Simulation summary

formula  symmetry  functional  result
GaAl3AsP2Sb  Amm2, #38  GFN1-xTB (tight binding)  cell volume per atom 22.7 Å³ per atom
HgBe3Se4  P-43m, #215  DD-r²SCANH+SOC  calculated minimum vertical band gap 2.811 eV
W2RuPt  P4/mmm, #123  r2SCAN meta-GGA  out-of-plane (c-axis) ρλ product 9.687 10⁻¹⁶ Ω m²
LaAuZn2Ga  Imm2, #44  GGA-PBEsol  polycrystalline longitudinal sound velocity 3.689 km s⁻¹; polycrystalline transverse sound velocity 1.646 km s⁻¹; Debye temperature derived from elastic moduli 205.2 K